Calculated properties

When rhombohedral ordered ZnTe0.25S0.75 in R3m, no. 160 (temperature: 300, grain: 20, mass of: Zn, mass: 32.1) is calculated with Boltzmann equation in r2SCAN+rVV10, with Zn's mass set to 32.1, the r2SCAN Boltzmann-transport lattice thermal conductivity κ_lat at 300 K, averaged over x, y and z, with the mass of one element artificially changed is 12.67 W/m·K, the phonon thermal conductivity κph in the highest-κ direction at 300 K, from the Boltzmann equation with r2SCAN and a modified mass for one element is 15.08 W/m·K, the lattice thermal conductivity along the least conductive direction at 300 K (BTE, r2SCAN, one element's atomic mass modified) is 7.85 W/m·K, the ratio of maximum to minimum directional lattice thermal conductivity at 300 K from the Boltzmann transport equation with r2SCAN and an altered atomic mass for one element is 1.92, the r2SCAN BTE isotope-pure κph at T = 300 K, averaged over directions, with one element assigned a different mass is 13.30 W/m·K and the average frequency-normalised phonon broadening at 300 K from Boltzmann transport in r2SCAN with a modified mass for one element is 1.00 %.